Computed values

perovskite BaZrO3 ((110) film at +2% biaxial strain, space group Ibam) was studied in LDA (remark: not checked against measurements), where its strain energy relative to the stress-free cell equals 51.2 meV per formula unit and its mean in-plane stress (positive if tensile) equals 5.9 GPa.
Within HSE06, the Li–F complex (Li(Zn)–F(O)) in monoclinic indium gallium zinc oxide (P2/m) (Ga and Zn ordered in rows, charge +2, spin 1, on the O site with 3 In and 1 Zn at a mean 2.12 Å, about C1 symmetry, nucleus: Zn with 4 O at 1.93 to 1.99 Å, 2.55 Å from the atom with the most spin) (remark: the isotropic part lacks core polarization) is found to have an isotropic ⁶⁷Zn hyperfine coupling a of -9.01 MHz and an axial ⁶⁷Zn hyperfine coupling b (A∥ = a + 2b) of 0.95 MHz.
A surface O atom (bonded to H and Hf, and to Hf of the adsorbate; 0.1 Å above the adsorbate-free surface's top heavy atom) beside the adsorbed product of the step O-H* + HfCl4 → O-HfCl3* + HCl on monoclinic HfO2(-111) hydroxylated to 2.3 bridged and 2.3 terminal OH groups/nm² (adsorbed at an areal density of 0.76/nm²) was studied in HSE06 ΔSCF on r2SCAN+rVV10 geometries (remark: its lab check passed, but had no case like this; the product may have lower forms), where its core-level O 1s binding energy (from the vacuum level of the adsorbate-free surface, calibrated to one measured line) equals 537.25 eV and its core-level O 1s binding-energy shift (relative to the substrate's own line) equals 2.06 eV.
gaseous ScI2(OH) (name: hydroxodiiodoscandium) was studied in ωB97M-V//ωB97X-D3(BJ), where its I 5p share of the orbital emptied by vertical ionization equals 96 % and its root-mean-square radius of the orbital emptied by vertical ionization equals 2.7 Å.
Cleavage on the (001) plane of NiSi (Pnma) (MnP-type structure, axes b < a < c, cut between atomic planes 0.93 Å apart, with Si outermost on both sides, reconstructed in a cell of 5.11 × 6.69 Å) was studied in r2SCAN (remark: not checked against measurements), where its relaxed work of separation (both faces together, for the lowest structure found in r2SCAN) equals 3.85 J/m².
Within LAK on r2SCAN geometries, a Ga atom (bonded to 4 O; 3.31 Å from the defect) at an O vacancy (charge 0; the missing O was bonded to 2 In and 1 Ga; nearest metals In at 1.8 Å, In at 2.3 Å, Ga at 2.6 Å, Ga at 3.0 Å and Ga at 3.3 Å) in amorphous In-Ga-Zn oxide (In:Ga:Zn = 3:2:1) (remark: such values missed their lab check; a learned potential made the glass; it may ionize in a larger cell) is found to have a quadrupole coupling C_Q of ⁷¹Ga of 24.2 MHz.
t-phase ZrO2 (P42/nmc) with 6.25% Bi (cation-site basis) and 1.56% compensating O vacancies (O-site basis) (stress-free, Zr30Bi2O63 SQS supercell, one configuration) was studied in r2SCAN+rVV10, where its effective coordination number of Bi equals 5.9, its mean bond length of Bi equals 2.298 Å, its effective coordination number of Zr equals 6.5, its mean bond length of Zr equals 2.150 Å, its effective coordination number of O equals 3.3 and its mean bond length of O equals 2.157 Å.
orthorhombic vanadium(V) fluoride (Pnma) was studied in rev-vdW-DF2 (remark: not checked against measurements; has imaginary modes), where its harmonic enthalpy of formation at 298 K (from solid V and F2 gas at 1 bar) equals -2.763 eV/atom.
an adlayer of chd on Ru(0001) (1.59 nm² cell, chd: 1,3-cyclohexadiene) was studied in optB88-vdW//rev-vdW-DF2 (remark: not checked against measurements; at best metastable in rev-vdW-DF2; a forced packing, past saturation), where its mean adsorption energy per adsorbate (negative if bound) (5.0 per nm²) equals -0.41 eV.
SiGe (F-43m) with Bi on 1.56% of the Ge sites (3.7×10²⁰ cm⁻³) (ordered alloy, periodic array of neutral dopants, at the undoped r2SCAN lattice, no spin-orbit coupling) was studied in TASK on r2SCAN geometries (remark: not checked against measurements), where its Fermi level above the conduction band edge equals 0.114 eV.
One Ar atom in ZrO2 in non-crystalline form (lowest-energy solute site in one amorphous cell, centred 2.31 Å from the nearest atom of the solute-free host, minimum solute–host separation r(Ar–O) = 2.50 Å) was studied in r2SCAN+rVV10 (remark: not checked against measurements; a learned potential made the glass; bonds of the glass change), where its solution energy (from the free gas, negative if bound) equals 1.25 eV and its zero-point correction to the solution energy equals 0.04 eV.
Within RPBE ΔSCF on r2SCAN+rVV10 geometries, a Co atom (in C10H10Co2O4; bonded to 4 C, and to 3 Rh of the surface) of reacted dicobalt hexacarbonyl tert-butylacetylene (split into C10H10Co2O4 (on Rh) and 2 × CO (on Rh)) on uncovered (111) face of rhodium (adsorbed at an areal density of 1.01/nm²) (remark: not checked against measurements; other products may be lower; less sure for a transition metal in a compound) is found to have a core-level Co 2p3/2 binding-energy shift (relative to Co bonded to 5 C and Co in gaseous CCTBA, after adding the adsorbate-free surface's work function) of -2.93 eV.
Within r2SCAN+rVV10, the reaction Si-CH3 + NH3 → Si-NH2 + CH4 of one molecule with one Si-CH3 bond in amorphous SiC:H dielectric whose H atomic fraction is 42% (represented by Si40C44H60) (for cleavage of one typical Si–C bond of length 1.89 Å, Si center bound to 4 C, departing C bound to 3 H and 1 Si, angles at C of 111°, 111° and 112° to the bond) (remark: the glass is a bond-switching model) is found to have a zero-point correction to the energy of the molecule beside the bond before it reacts (relative to the free gas and the empty glass) of 0.13 eV, a zero-point correction to the transition-state energy (relative to the free gas and the empty glass) of 0.02 eV and a zero-point correction to the reaction energy (from the free gas and the empty glass, with the by-product removed to the gas) of 0.00 eV.
the reaction H2O + GeF2(GeH3)2 → GeH4 + GeF2(OH)(GeH3) in aqueous solution (in pure water, 1 M undissociated molecules, continuum solvation only) was studied in ωB97M-V/C-PCM//B3LYP-D4 (remark: checked against only a few measurements), where its Gibbs energy of reaction at 25 °C equals -26.5 kJ/mol.
the Re–Pt pair (neutral atoms, isolated) (lowest-lying state found, measured from the free-atom dissociation limit) was studied in scalar-relativistic CCSD(T) (remark: not checked against measurements; lacks spin-orbit coupling, which matters here), where its interaction energy (1.1 Å apart) equals 187.4 eV, its interaction energy (1.2 Å apart) equals 115.2 eV, its interaction energy (1.3 Å apart) equals 70.42 eV, its interaction energy (1.4 Å apart) equals 42.47 eV, its interaction energy (1.5 Å apart) equals 25.06 eV and its interaction energy (1.6 Å apart) equals 14.22 eV.
An O atom (in OH; bonded to H, and to 3 Ta of the surface) of reacted H2O (split into OH (on Ta) and H (on Ta)) on uncovered (110) face of tantalum (adsorbed at an areal density of 0.81/nm²) was studied in r2SCAN ΔSCF on r2SCAN+rVV10 geometries (remark: not checked against measurements; other products may be lower), where its core-level O 1s binding-energy shift (relative to O bonded to 2 H in gaseous H2O, after adding the adsorbate-free surface's work function) equals -2.26 eV, its initial-state part of the O 1s shift (relative to O bonded to 2 H in gaseous H2O, after adding the adsorbate-free surface's work function) equals 2.57 eV and its final-state (screening) part of the O 1s shift (relative to O bonded to 2 H in gaseous H2O, after adding the adsorbate-free surface's work function) equals -4.83 eV.
A15 Mo3Pt (Pm-3n) (DFT-r2SCAN optimised crystal structure) was studied in LAK (remark: the lattice has imaginary phonons at 295 K in one or more functionals), where its mean Fermi velocity equals 4.19 ×10⁵ m/s.
wurtzite Al0.67Sc0.33N with Y on 12.5% of the cation sites (stress-free, one quasi-random Al26Sc16Y6N48 cell, lowest unconstrained path found for polarization reversal in 48 formula units) was studied in PBEsol (remark: not checked against measurements), where its switching barrier equals 45.5 meV per formula unit.
An O atom (bonded to 1 In and 2 Ga; 3.22 Å from the defect) at an O vacancy (charge +2; the missing O was bonded to 2 In and 1 Ga; nearest metals In at 2.2 Å, In at 2.4 Å, Ga at 2.8 Å, Ga at 3.1 Å and Ga at 3.4 Å) in amorphous indium-gallium oxide (1:1 In:Ga) was studied in LAK on r2SCAN geometries (remark: such values missed their lab check; a learned potential made the glass; includes a lasting rearrangement of the glass), where its quadrupole coupling C_Q of ¹⁷O equals 4.23 MHz.
Within r2SCAN on r2SCAN+rVV10 geometries, 2H-MoS2 (space group P63/mmc) doped with 2.3×10²¹ cm⁻³ arsenic occupying 6.25% of the sulfur sites (bulk layered structure, periodically repeated neutral impurities, r2SCAN+rVV10 lattice of the pure host, spin-orbit coupling not included) (remark: the same calculation in HSE06 missed its lab check) is found to have an optical effective mass (undoped host with as many holes in rigid bands) of 0.963 m_e and a unscreened plasma energy (undoped host with as many holes in rigid bands) of 1.82 eV.
gaseous HfClBr3 (name: tribromochlorohafnium) was studied in B2GP-PLYP-D3(BJ)//ωB97X-D3(BJ) (remark: not checked against measurements), where its vertical ionization energy equals 10.75 eV, its adiabatic ionization energy equals 10.49 eV, its vertical electron affinity equals 0.65 eV, its adiabatic electron affinity equals 1.17 eV and its anion vertical detachment energy equals 2.12 eV.
Within HSE06 on r2SCAN geometries, Sn on C's site at the perfect 60° dislocation in cubic carbon (Fd-3m) (Burgers vector 1/2⟨110⟩, line along ⟨110⟩, glide plane (111), core structure: glide set, with a 5/7 ring and its core atoms paired along the line, one defect per 10.1 Å of line) (remark: not checked against measurements) is found to have a most stable charge state (at the core, Fermi level at mid-gap) of 0.00 e, a most stable charge state (in the bulk, Fermi level at mid-gap) of 0.00 e, a transition level above the bulk valence band (0/-1, at the core) of 3.02 eV and a transition level above the bulk valence band (-1/-2, at the core) of 4.12 eV.
Within HSE06 + Boltzmann transport with a constant relaxation time, orthorhombic AuGeNa (Imm2) (structure optimized with r2SCAN, axes chosen so that c > b > a) (remark: the same calculation in r2SCAN missed its lab check on Hall coefficients for a constant mean free path; so anisotropic that a polycrystal's value can lie far from the mean) is found to have an ordinary weak-field Hall coefficient at 295 K (negative if electron-like) (field along a) of 3.84 ×10⁻¹⁰ m³/C, an ordinary weak-field Hall coefficient at 295 K (negative if electron-like) (field along b) of 1.75 ×10⁻¹⁰ m³/C, an ordinary weak-field Hall coefficient at 295 K (negative if electron-like) (field along c) of 3.98 ×10⁻¹⁰ m³/C and an ordinary weak-field Hall coefficient at 295 K (negative if electron-like) (averaged over directions) of 3.19 ×10⁻¹⁰ m³/C.
The reaction O-[C3H9Si]* + AlEt3 → O-AlEt2* + [C3H9Si]Et (AlEt3 = triethylaluminium) at a full inhibitor layer of (dimethylamino)trimethylsilane (bound by SiMe3(NMe2) + H* → SiC3H9* + C2H7N; 2.8 per nm²), less one molecule per cell, on amorphous SiO2 with 4.1 OH/nm² (supercell area of 1.45 nm²) was studied in optB88-vdW//r2SCAN+rVV10 (remark: not checked against measurements; one patch of a glass that a learned potential made; the slab has a lower form), where its transition-state energy (relative to the separated reactants) equals 1.22 eV, its activation barrier (from the adsorbed state) equals 2.42 eV, its reaction energy (from the separated reactants to the adsorbed products) equals -1.40 eV and its reaction energy (from the separated reactants to the separated products) equals -0.97 eV.